{"formula": "HfZrSi2O8", "sg": "Cm", "case": "V substituting for Si (site 1 of 2), 1 in 6", "xc": "r2SCAN+D3(BJ)-ATM", "total magnetic moment per cell [μ_B]": 1, "largest local spin magnetic moment μ_spin [μ_B]": 0.705}
{"formula": "S2 W1", "case": "Br on the S site in a sheet, sublattice concentration 1/24", "xc": "DFT-PBE", "remark": "doubtful: the moment doesn't fit the electron count, so bands are partly filled on this k-mesh", "total magnetic moment per cell [μ_B]": 0.556, "largest local spin magnetic moment μ_spin [μ_B]": 0.101}
{"formula": "ordered Sn₀.₂₅Si₀.₇₅C", "sg": "#156", "case": "N on the C site (site 3 of 4), 6.25% N-doped", "xc": "DFT-PBE", "remark": "doubtful", "total magnetic moment per cell [μ_B]": 0.000, "largest local spin magnetic moment μ_spin [μ_B]": 0.000}
{"formula": "Al1 Ga5 S3 Se3", "case": "neutral Se on the Ga site (next to 1 Al, 2 S and 1 Se) in a sheet, supercell of 36 atoms", "xc": "DFT-PBE", "total magnetic moment per cell [μ_B]": 1, "largest local spin magnetic moment μ_spin [μ_B]": 0.126}
{"formula": "α-LiAlO₂", "sg": "#166", "case": "Cd on the Li site, sublattice concentration 1/16", "xc": "r2SCAN+rVV10", "total magnetic moment per cell [μ_B]": 1, "largest local spin magnetic moment μ_spin [μ_B]": 0.294}
{"formula": "Co1 Sb1 V1", "sg": "#216", "case": "neutral vanadium vacancy, supercell of 24 atoms", "xc": "DFT-PBEsol", "total magnetic moment per cell [μ_B]": 2.985, "largest local spin magnetic moment μ_spin [μ_B]": 0.613}
{"formula": "ordered W₀.₅Mo₀.₅S₂", "sg": "#187", "case": "P on the S site (next to 3 Mo), 25% P-doped", "xc": "DFT-PBE", "remark": "doubtful", "total magnetic moment per cell [μ_B]": 0.046, "largest local spin magnetic moment μ_spin [μ_B]": 0.028}
{"formula": "Mg3S2Se", "sg": "P3m1", "case": "Bi substituting for S (site 2 of 2), 1 in 8", "xc": "DFT-r2SCAN", "total magnetic moment per cell [μ_B]": 0.999, "largest local spin magnetic moment μ_spin [μ_B]": 0.353}